Calculated properties

Crystal & Space group & System & Theory & γ_surf [J/m^2] \\
\hline
Ti3AlSi5 & Cmcm & (010) surface & r²SCAN & 1.7 \\